a-Si:H supercell of composition H12Si108 (hydrogen atomic fraction 10%), reaction Si-H + HF → Si-F + H2 of one molecule with one Si-H bond, one typical site, bond length 1.5 Å, first shell of attacked Si: H 1.50 Å, Si 2.30 Å, Si 2.30 Å, Si 2.36 Å, first shell of leaving H: 1 Si by r²SCAN on r²SCAN+rVV10 geometries (remark: the same calculation in r2SCAN+rVV10 missed its lab check on reaction energies; a learned potential made the glass; some cells of the glass have a lower form) → reaction energy E_rxn (w.r.t. the isolated molecule and bare glass, by-product outgassed, negative if downhill) -0.97 eV
elementary step CoCl2* + H* → CoCl* + HCl* on Co/Si-terminated CoSi(100) by RPBE//rev-vdW-DF2 (remark: this method puts whole depositions too far uphill) → reaction energy with each species adsorbed separately 1.17 eV
reaction cyclo[CH2CH2CH2CHCH]* → cyclo[CH2CH2CHCHCH]* + H* on N-terminated ε-TaN(10-11) by optB88-vdW//rev-vdW-DF2 (remark: not checked against measurements) → reaction energy with each species adsorbed separately -0.58 eV
cleavage of chlorine from surface-bound AlClI2, with AlI2 and Cl both staying adsorbed, on θ-CuAl2(001) terminated by aluminum by r²SCAN+rVV10//rev-vdW-DF2 (remark: this method puts whole depositions too far uphill) → reaction energy with each species adsorbed separately 0.00 eV
otherwise clean silicon (001)-(2×1) surface, reaction Si2H5* → SiH2* + SiH3* (decomposition of an adsorbed fragment; the group's SiH3 moves to a surface Si atom that is three or more bonds from its site, and its Si atom bonds to a surface Si atom that is bonded to its site) at neighbouring atoms of two dimers in one row (Si-Si2H5 and Si-H), in-plane supercell area 2.36 nm² by HSE06-D3(BJ)//r²SCAN+rVV10 (remark: not checked against measurements; a bare dimer is flat rather than buckled in some state) → reaction energy, E(products) − E(reactants) -0.74 eV
Al(CH3)I2* → Al(CH3)I* + I* on the Al-terminated Al3Ti(110) surface by r²SCAN+rVV10//rev-vdW-DF2 (remark: this method puts whole depositions too far uphill) → reaction energy with each species adsorbed separately 0.01 eV
amorphous SiO2 slab with 4.1 Si-bound CH3 groups per nm² of surface, etch step (*O)3Si(CH3) + HF(g) → (*O)3SiF + CH4(g) (HF replacing CH3), initial d(Si-O) = 1.61, 1.64, 1.66 Å and d(Si-C) = 1.84 Å at the reacting Si, 1.84 Å bond broken, cell area 1.45 nm² by HSE06-D3(BJ)//r²SCAN+rVV10 (remark: not checked against measurements; may include the release of crowding strain; one patch of a glass that a learned potential made; one site of one small amorphous model) → ΔE (separated reactants → separated products) -1.55 eV, ΔE_rxn from isolated reactants to adsorbed products (before desorption) -1.67 eV, desorption energy of the gas-phase product 0.12 eV
clean Ru(0001) surface, reaction TaCl5 → TaCl4* + Cl*, in-plane cell area 1.01 nm² by RPBE//r²SCAN+rVV10 (remark: not checked against measurements) → reaction energy to the adsorbed products relative to the separated reactants (annealed surface) -1.91 eV
the reaction Mo(N(CH3)2)2(NH2)* → Mo(N(CH3)2)2(NH)* + H* on Mo/N-terminated β-Mo2N(001) by optB88-vdW//rev-vdW-DF2 (remark: this method puts whole depositions too far uphill) → reaction energy with each species adsorbed separately -0.12 eV
breakdown of CCHCHCCHC already adsorbed on rhodium (111) into CCHCHC* and CHC* by RPBE//rev-vdW-DF2 (remark: not checked against measurements) → reaction energy with each species adsorbed separately 0.28 eV
reaction TiBr4* + SiH3* → TiBr3* + SiH3Br* on Si-terminated C49-TiSi2(021) (axes a < c < b) by r²SCAN+rVV10//rev-vdW-DF2 (remark: this method puts whole depositions too far uphill; the surface itself rearranges) → reaction energy with each species adsorbed separately -0.09 eV
reaction HCOOH* + O* → HCOO* + OH* on Mo(110) precovered with 10.7 O per nm², slab cell with a surface area of 1.12 nm² by rev-vdW-DF2 (remark: not checked against measurements; the layer rearranges into a lower form than its reference; the layer has a lower arrangement that the search missed) → reaction energy with each species adsorbed separately -0.58 eV
clean Cu(111) surface, reaction AlMe3 → C3H8Al* + H* (by C-H scission; AlMe3 = trimethylaluminium) at a full inhibitor layer of butanethiol (bound by BuSH → C4H9S* + ½ H2; 6.1 per nm²), less one molecule per cell,, in-plane cell area 1.48 nm² by optB88-vdW//r²SCAN+rVV10 (remark: not checked against measurements) → adsorbed-product state energy with respect to the isolated reactants -0.11 eV
transfer of one H atom from adsorbed cyclo[CH(SiH2)CHCHCHCH] to the surface, giving cyclo[CH(SiH)CHCHCHCH]*, on the silicon-terminated (10-12) facet of TaSi2 by optB88-vdW//rev-vdW-DF2 (remark: not checked against measurements) → reaction energy with each species adsorbed separately 0.13 eV
CH2CHCHC* → CHCHCHC* + H* on W(110) by rev-vdW-DF2 (remark: not checked against measurements) → reaction energy with each species adsorbed separately -0.79 eV
the reaction AlH2Cl* → AlH2* + Cl* on Al-terminated RuAl(100) by r²SCAN+rVV10//rev-vdW-DF2 (remark: this method puts whole depositions too far uphill) → reaction energy with each species adsorbed separately 0.49 eV
adsorbate-free Si(001)-(2×1) strained biaxially by −3.0% in the surface plane, reaction 2 Bi (top layer) → Bi2(g) + a dimer vacancy (desorption of a group V dimer) at the two atoms of one dimer (bare Bi and bare Bi), in-plane supercell area 2.22 nm² by rev-vdW-DF2//r²SCAN+rVV10 (remark: not checked against measurements; its electronic state is in doubt) → reaction energy with products at infinite separation 4.39 eV
amorphous Al2O3 surface with an OH density of 7.2 nm⁻², reaction [C5H7O2]* + MoCl5 → Cl* + [C5H7O2]MoCl4* at a full inhibitor layer of acetylacetone (enol) (bound by Hacac + OH* → C5H7O2* + H2O; 3.6 per nm²), less one molecule per cell,, in-plane cell area 1.11 nm² by optB88-vdW//r²SCAN+rVV10 (remark: not checked against measurements; one patch of a glass that a learned potential made; the slab has a lower form) → adsorbed-product state energy with respect to the isolated reactants -0.19 eV
CH3C(CH)(CH3)NH2* → CH3C(C)(CH3)NH2* + H* on Ni(111) by rev-vdW-DF2 (remark: not checked against measurements) → reaction energy with each species adsorbed separately -0.27 eV
Cu2O(100) with 5.6 bridging OH per nm² (a model of copper's native oxide), reaction Ru(acac)2(CO)2 → Ru(acac)(CO)2* + acac* (Ru(acac)2(CO)2 = bis(acetylacetonato)dicarbonylruthenium), 1.43 nm² cell by r²SCAN+rVV10 (remark: not checked against measurements) → adsorbed-product state energy with respect to the isolated reactants -0.39 eV
Al2SiO5 with an amorphous structure, reaction Al-O + H2O → Al-OH + H-O of one molecule with one Al-O bond, one representative bond, d(Al–O) = 1.81 Å, forming ∠Al–O–Al = 110° and 115°, attacked Al bound to 4 O, leaving O to 3 Al by r²SCAN+rVV10 (remark: this method missed its lab check on reaction energies; a learned potential made the glass; other bonds change too; the search is unsure in glasses with a metal; the attacked bond doesn't fully break) → E(product) − E(empty glass) − E(free molecule) -0.04 eV
Si0.5Ge0.5(100)-(2×1), with one F on each dimer atom, etch step (*Si)2GeF2 + F2(g) → (*Si)GeF3 + *SiF (F2 breaking the Ge-Si back bond; once the site has reacted with 1 F2), at a site where one Ge atom starts bonded to F at 1.72, F at 1.77, Si at 2.39, Si at 2.40 Å, 1.22 nm² cell by HSE06-D3(BJ)//r²SCAN+rVV10 (remark: not checked against measurements; one random arrangement of the alloy) → energy change from the separated reactants to the product -6.28 eV, reaction energy relative to the separated reactants, at the most favorable site found -6.60 eV
Cl* + NH3* → HCl* + NH2* on Si-terminated CoSi2(111) by r²SCAN+rVV10//rev-vdW-DF2 (remark: not checked against measurements) → reaction energy with each species adsorbed separately 0.90 eV
Al(111) with 0.9 Br per nm² on its terrace, etch step *AlBr2 + *Br → AlBr3(g) (the Al is an adatom, and takes Br from the terrace), 1.10 nm² cell by rev-vdW-DF2//r²SCAN+rVV10 (remark: not checked against measurements) → overall reaction energy to the desorbed products 1.14 eV, ΔE_rxn before desorption of the products -0.30 eV, product desorption energy 1.44 eV
CaMgSi2O6 with an amorphous structure, reaction Mg-O + H2O → Mg-OH + H-O of one molecule with one Mg-O bond, minimum from a search over such bonds by rev-vdW-DF2 on r²SCAN+rVV10 geometries (remark: the same calculation in r2SCAN+rVV10 missed its lab check on reaction energies; a learned potential made the glass; the search is unsure in glasses with a metal; the attacked bond doesn't fully break; includes a lasting rearrangement of the glass) → E(product) − E(empty glass) − E(free molecule) -1.13 eV
Al–I bond cleavage (Al(N(CH3)2)2I* → Al(N(CH3)2)2* + I*) on the Al termination of γ-TiAl(110) by RPBE//rev-vdW-DF2 (remark: this method puts whole depositions too far uphill) → reaction energy with each species adsorbed separately -0.03 eV
amorphous TiO2 surface with an OH density of 4.1 nm⁻², reaction O-H* + Ti(NMe2)4 → O-Ti(NMe2)3* + HNMe2 (Ti(NMe2)4 = tetrakis(dimethylamido)titanium) at a full inhibitor layer of aniline (bound by aniline + OH* → C6H6N* + H2O; 2.7 per nm²), in-plane cell area 1.46 nm² by HSE06-D3(BJ)//r²SCAN+rVV10 (remark: not checked against measurements; a surface atom is drawn up, over an unknown barrier; one patch of a glass that a learned potential made) → adsorbed-product state energy with respect to the isolated reactants -1.59 eV, ΔE_rxn (separated reactants → separated products) -0.36 eV
scission of CH3CCH* into CH3CC* and H* on the (011) face of IrSi terminated by Si (axes b < a < c) by rev-vdW-DF2 (remark: not checked against measurements) → reaction energy with each species adsorbed separately 0.47 eV
SiClI2* → SiClI* + I* on the Si-terminated Mo3Si(110) surface by optB88-vdW//rev-vdW-DF2 (remark: not checked against measurements) → reaction energy with each species adsorbed separately 0.10 eV
CH3NH2(ads) → CH2NH2(ads) + H(ads) on Al3Sc(111) with mixed Al/Sc termination by rev-vdW-DF2 (remark: not checked against measurements) → reaction energy with each species adsorbed separately 0.14 eV
SiFN(CH3)2_ads → SiN(CH3)2_ads + F_ads on silicon-terminated tetragonal WSi2(112) by optB88-vdW//rev-vdW-DF2 (remark: not checked against measurements) → reaction energy with each species adsorbed separately -0.17 eV
the reaction chain-C6* → CCCC* + C2* on Ir(111), chain-C6: a chain of bare carbon atoms by r²SCAN+rVV10//rev-vdW-DF2 (remark: not checked against measurements) → reaction energy with each species adsorbed separately 0.54 eV